DFT results

rhombohedral lanthanum aluminium oxide (space group R-3c), (11-20) face, 8.1 Å thick film by PET-MAD-S 1.6 (machine-learned potential) => surface energy per unit area 1.59 J m⁻²
L10 MnGa (space group P4/mmm), (101) surface, 10.9 Å film by DFT-PBEsol (remark: doubtful: it includes the strain energy of another functional's geometry) => surface energy per unit area 1.67 J m⁻²
barium diazenide (space group C2/c), (010) face, 4.4 Å thick film by PET-MAD-S 1.6 (machine-learned potential) => surface energy per unit area 0.72 J m⁻²
GeSiO4 (space group P2_1/c), (001) face, 4.7 Å thick film by rigid-ion Morse (force field) => surface energy per unit area 1.69 J m⁻²
NbSiC2 (space group R3m), (11-20) face, 4.8 Å thick film by PET-OMAD-S (machine-learned potential) => surface energy per unit area 1.99 J m⁻²
Li2GaPTe (space group P4/mmm), (110) face, 5.0 Å thick film by PET-OMAD-S (machine-learned potential) => surface energy per unit area 0.35 J m⁻²
orthorhombic iron diselenide, (100) face, 11.8 Å thick film by SCAN (remark: doubtful: it includes the strain energy of another functional's geometry) => surface energy per unit area 1.79 J m⁻²
α-plumbous fluoride (space group Pnma), (010) face, 7.8 Å thick film by DFT-PBE => surface energy per unit area 0.20 J m⁻²
AlB2-type molybdenum diboride, (11-20) face, 9.1 Å thick film by vdW-DF-cx (remark: doubtful: it includes the strain energy of another functional's geometry) => surface energy per unit area 2.71 J m⁻²
chalcopyrite ZnGeP2 (space group I-42d), (110) surface, 3.9 Å film by DFT-PBE => surface energy per unit area 0.58 J m⁻²
TiNbC2 (space group R-3m), (11-20) surface, 6.2 Å film by DFT-PBEsol => surface energy per unit area 3.74 J m⁻²
FeB-type titanium monosilicide (space group Pnma), (100) face, 9.8 Å thick film by DFT-r2SCAN (remark: doubtful: it includes the strain energy of another functional's geometry) => surface energy per unit area 2.44 J m⁻²